DFT results

We ran MS-PBEl on CrNiSn intermetallic (space group F-43m, no. 216) (remark: not the ground state; doubtful) and found that its volume is 17.1 Å³/atom. When the cesium indium chromium chloride Cs2InCrCl6 (space group Fm-3m, no. 225) is calculated with r2SCAN meta-GGA (remark: not the ground state), the volume is 30.3 Å³/atom. When Mn2CoIn (space group F-43m) (+1.2% biaxial strain in the (001) plane) is calculated with PET-OMat-S (machine-learned potential), the volume is 14.5 Å³/atom. We ran r2SCAN meta-GGA on Mg8TiSi3O16 (space group Pm, no. 6) and found that its volume is 10.5 Å³/atom. We ran r2SCAN meta-GGA on Hf5AlRh4 intermetallic (space group P4/mmm, no. 123) (at 6 GPa) and found that its volume is 16.8 Å³/atom. We ran r2SCAN meta-GGA on Zr2CrAg intermetallic (space group P4/mmm, no. 123) and found that its volume is 18.6 Å³/atom. When Nb2GeSe2 (space group R-3m) (-3.6% uniaxial strain along [1-100]) is calculated with r²SCAN+D3(BJ), the volume is 20.3 Å³/atom. When Ta4SnC2As (space group P-6m2, no. 187) is calculated with DFT-LDA, the volume is 14.4 Å³/atom. When Lu2ScAlO6 (space group C2/m) (-3% uniaxial strain along [010]) is calculated with DFT (PBEsol), the volume is 10.8 Å³/atom. When Ca2AuP (space group R3m) is calculated with HSE06 hybrid DFT, the volume is 27.6 Å³/atom. When YPdSi (space group P63/mmc) is calculated with PET-OMat-S (machine-learned potential), the volume is 19.8 Å³/atom. We ran PET-MAD-S 1.6 (machine-learned potential) on PtCo3Al4 (space group P4/mmm) (+1.5% uniaxial strain along [110]) and found that its volume is 12.1 Å³/atom.